PtCu5Al2 in Pbam by r2SCAN => ρλ figure of merit along the worst transport axis 11.2 ×10⁻¹⁶ Ω m²
tetragonal La₂Zn₃InAl₄ in P-4m2, #115 by r2SCAN => ρλ figure of merit along the worst transport axis 35.8 ×10⁻¹⁶ Ω m²
trigonal Mo₂Zn₉Ga₃ in P-3m1, #164 by r2SCAN => ρλ figure of merit along the worst transport axis 20.3 ×10⁻¹⁶ Ω m²
tetragonal BaAu₄In₃ in P4/mmm, #123 by r2SCAN => ρλ figure of merit along the worst transport axis 24.8 ×10⁻¹⁶ Ω m²
tetragonal CaPdAuGa₂ in P4/nmm, #129 by r2SCAN => ρλ figure of merit along the worst transport axis 38.9 ×10⁻¹⁶ Ω m²
orthorhombic SrPd₂Si₂ in Fddd, #70 by r2SCAN => ρλ figure of merit along the worst transport axis 18.8 ×10⁻¹⁶ Ω m²
rhombohedral Cs₆PaO₆ in R-3, #148 by r2SCAN+rVV10 => ρλ figure of merit along the worst transport axis 94.6 ×10⁻¹⁶ Ω m², spin polarisation of the current -100 %
hexagonal Mg₂AuAl in P6₃/mmc, #194 by r2SCAN => ρλ figure of merit along the worst transport axis 31.0 ×10⁻¹⁶ Ω m²
trigonal CaLa₂N in P-3m1, #164 by r2SCAN+rVV10 => ρλ figure of merit along the worst transport axis 38.7 ×10⁻¹⁶ Ω m², spin polarisation of the current -40 %
monoclinic WCoP in P2₁/m, #11 by r2SCAN => ρλ figure of merit along the worst transport axis 49.2 ×10⁻¹⁶ Ω m²
tetragonal La₆YIn in P4/mmm, #123 by r2SCAN => ρλ figure of merit along the worst transport axis 37.1 ×10⁻¹⁶ Ω m²
CuZnGaF6 in P-31c by r2SCAN => ρλ figure of merit along the worst transport axis 754 ×10⁻¹⁶ Ω m²